Computed values

V_O near the SiO2/GaN interface on the polar faces of GaN, 5.9 Å inside the a-SiO2 layer, measured from interface 2 with the N-face (000-1) of GaN, site bonded to 2 Si atoms by HISS (remark: one site in one model; a metastable level in HSE06; includes a wider rearrangement of the stack; not converged with the cell's size; the same calculation in HSE06 missed its lab check) → energy of the +2/+1 transition level relative to the valence-band edge of GaN 3.06 eV, energy of the +1/0 transition level relative to the valence-band edge of GaN 2.24 eV